First-principles data

Im$\bar{3}$m K(100)/R$\bar{3}$c LaAlO$_3$(01$\bar{1}$2) stack, coincidence cell 3
functional: r2SCAN+rVV10
minimum interfacial distance: 2.69 angstrom

Fm-3m Co2MnGa(100) on P4/nmm LaSF(101), fit 2
functional: r2SCAN+rVV10
minimum interfacial distance: 2.16 angstrom
interfacial dipole shift: 0.0994 eV

P2$_1$3 RhSi(111)/I4/mmm Bi$_2$O$_2$Se(112) stack
functional: r2SCAN+rVV10
minimum interfacial distance: 1.69 angstrom
interfacial dipole shift: 1.36 eV

P4/mmm NbIr(110) on P-43m Cu3VSe4(100)
functional: r2SCAN+rVV10
minimum interfacial distance: 2.49 angstrom
interfacial dipole shift: -0.200 eV

Pm$\bar{3}$m FeRh(100)/P4$_2$/mnm TiO$_2$(100) stack
functional: r2SCAN+rVV10
minimum interfacial distance: 1.97 angstrom
interfacial dipole shift: -1.78 eV

R-3m PtCoO2(01-12) on R-3m NaInSe2(10-14)
functional: r2SCAN+rVV10
minimum interfacial distance: 2.23 angstrom
interfacial dipole shift: 1.01 eV

Pnma LaYO$_3$(100)/Fdd2 Sr$_3$P$_4$(100) stack
functional: r2SCAN+rVV10
minimum interfacial distance: 2.44 angstrom
interfacial dipole shift: -1.44 eV

Fm$\bar{3}$m NbN(100)/Fm$\bar{3}$m BaS(100) stack, coincidence cell 2
functional: r2SCAN+rVV10
minimum interfacial distance: 2.81 angstrom
interfacial dipole shift: 0.921 eV

Fm$\bar{3}$m BaO(100)/Fd$\bar{3}$m Ge(100) stack
functional: r2SCAN+rVV10
minimum interfacial distance: 1.98 angstrom
interfacial dipole shift: -3.67 eV

I4/mcm Ta$_2$B(001)/F$\bar{4}$3m BeS(110) stack
functional: r2SCAN+rVV10
minimum interfacial distance: 2.46 angstrom
interfacial dipole shift: 0.684 eV

Fm$\bar{3}$m Cu(110)/Fm$\bar{3}$m HfO$_2$(110) stack
functional: r2SCAN+rVV10
minimum interfacial distance: 1.98 angstrom
interfacial dipole shift: 1.68 eV

Fm$\bar{3}$m La(100)/F$\bar{4}$3m BN(110) stack
functional: r2SCAN+rVV10
minimum interfacial distance: 2.46 angstrom
interfacial dipole shift: -1.97 eV